First-principles data

According to transition-state theory on RPBE with PBEsol's prefactor, a Co adatom on V(110) (remark: the same calculation in r2SCAN+rVV10 missed its lab check on barriers; functionals disagree on its spin; the slab's magnetism may be an artefact) has a single-path hopping rate in the most favorable direction at 25 °C of 4.6e+06 s⁻¹, a single-path hopping rate in the most favorable direction at 100 °C of 6.4e+07 s⁻¹, a single-path hopping rate in the most favorable direction at 250 °C of 1.3e+09 s⁻¹ and a single-path hopping rate in the most favorable direction at 400 °C of 6.8e+09 s⁻¹. At the transition-state theory on RPBE level, a Sb adatom on Fe(100) (remark: the same calculation in r2SCAN+rVV10 missed its lab check on barriers) shows a single-path hopping rate in the most favorable direction at 25 °C of 0.0030 s⁻¹, a single-path hopping rate in the most favorable direction at 100 °C of 3.2 s⁻¹, a single-path hopping rate in the most favorable direction at 250 °C of 9000 s⁻¹ and a single-path hopping rate in the most favorable direction at 400 °C of 740000 s⁻¹. At the transition-state theory on PBEsol level, a Cr adatom on Pd(111) (remark: the same calculation in r2SCAN+rVV10 missed its lab check on barriers; only a scale, as the barrier is under 3 kT) shows a single-path hopping rate in the most favorable direction at 100 °C of 1.9e+11 s⁻¹, a single-path hopping rate in the most favorable direction at 250 °C of 3.9e+11 s⁻¹ and a single-path hopping rate in the most favorable direction at 400 °C of 5.7e+11 s⁻¹. According to transition-state theory on RPBE with r2SCAN+rVV10's prefactor, one adsorbed W atom on a (111)-oriented Au substrate compressed by 3% along both in-plane directions (remark: not checked against measurements; the adatom is metastable, as it's lower once it enters or rearranges the surface; only a scale, as the barrier is under 3 kT) has a single-path hopping rate in the most favorable direction at 250 °C of 9.9e+10 s⁻¹ and a single-path hopping rate in the most favorable direction at 400 °C of 1.9e+11 s⁻¹. At the transition-state theory on RPBE with r2SCAN+rVV10's prefactor level, a single adsorbed platinum atom on (111)-oriented iridium strained 1.5% in biaxial tension (remark: not checked against measurements) shows a single-path hopping rate in the most favorable direction at 25 °C of 1.9e+08 s⁻¹, a single-path hopping rate in the most favorable direction at 100 °C of 1.2e+09 s⁻¹, a single-path hopping rate in the most favorable direction at 250 °C of 9.2e+09 s⁻¹ and a single-path hopping rate in the most favorable direction at 400 °C of 2.9e+10 s⁻¹. At the transition-state theory on HSE06//r2SCAN+rVV10 with r2SCAN+rVV10's prefactor level, an individual chlorine atom on otherwise adsorbate-free silicon (100) with rows of buckled dimers forming a p(2×2) structure (remark: the same calculation in r2SCAN+rVV10 missed its lab check on barriers) shows a single-path hopping rate in the most favorable direction at 25 °C of 1.8e-10 s⁻¹, a single-path hopping rate in the most favorable direction at 100 °C of 5.5e-06 s⁻¹, a single-path hopping rate in the most favorable direction at 250 °C of 0.70 s⁻¹ and a single-path hopping rate in the most favorable direction at 400 °C of 470 s⁻¹. At the transition-state theory on r2SCAN+rVV10 level, an individual Ag atom on an uncovered NiAl(110) substrate (remark: this method missed its lab check on barriers) shows a single-path hopping rate in the most favorable direction at 25 °C of 6.3e+06 s⁻¹, a single-path hopping rate in the most favorable direction at 100 °C of 7.7e+07 s⁻¹, a single-path hopping rate in the most favorable direction at 250 °C of 1.3e+09 s⁻¹ and a single-path hopping rate in the most favorable direction at 400 °C of 6.5e+09 s⁻¹. According to transition-state theory on r2SCAN+rVV10, an individual Fe atom on an uncovered TiC(100) substrate (remark: this method missed its lab check on barriers) has a single-path hopping rate in the most favorable direction at 25 °C of 3.3e+09 s⁻¹, a single-path hopping rate in the most favorable direction at 100 °C of 1.4e+10 s⁻¹, a single-path hopping rate in the most favorable direction at 250 °C of 7.7e+10 s⁻¹ and a single-path hopping rate in the most favorable direction at 400 °C of 2e+11 s⁻¹. According to transition-state theory on r2SCAN+rVV10, a single S adatom on Ag(100) (remark: this method missed its lab check on barriers) has a single-path hopping rate in the most favorable direction at 25 °C of 0.033 s⁻¹, a single-path hopping rate in the most favorable direction at 100 °C of 22 s⁻¹, a single-path hopping rate in the most favorable direction at 250 °C of 37000 s⁻¹ and a single-path hopping rate in the most favorable direction at 400 °C of 2.2e+06 s⁻¹. According to transition-state theory on rev-vdW-DF2 with r2SCAN+rVV10's prefactor, the gallium adatom on graphene (remark: the same calculation in r2SCAN+rVV10 missed its lab check on barriers; only a scale, as the barrier is under 3 kT) has a single-path hopping rate in the most favorable direction at 100 °C of 9.5e+10 s⁻¹, a single-path hopping rate in the most favorable direction at 250 °C of 2.1e+11 s⁻¹ and a single-path hopping rate in the most favorable direction at 400 °C of 3.3e+11 s⁻¹. At the transition-state theory on PBEsol with r2SCAN+rVV10's prefactor level, a single adsorbed platinum atom on (110)-oriented copper strained 1.5% in biaxial tension (remark: not checked against measurements) shows a single-path hopping rate in the most favorable direction at 25 °C of 4300 s⁻¹, a single-path hopping rate in the most favorable direction at 100 °C of 230000 s⁻¹, a single-path hopping rate in the most favorable direction at 250 °C of 2.2e+07 s⁻¹ and a single-path hopping rate in the most favorable direction at 400 °C of 2.7e+08 s⁻¹. At the transition-state theory on PBEsol level, one adsorbed Ni atom on a (0001)-oriented Ti substrate compressed by 3% along both in-plane directions (remark: not checked against measurements; probably depends on the cell's size; the program warned about an electronic state; the clean slab's structure differs between functionals) shows a single-path hopping rate in the most favorable direction at 25 °C of 1.9e+09 s⁻¹, a single-path hopping rate in the most favorable direction at 100 °C of 8.1e+09 s⁻¹, a single-path hopping rate in the most favorable direction at 250 °C of 4.2e+10 s⁻¹ and a single-path hopping rate in the most favorable direction at 400 °C of 1.1e+11 s⁻¹.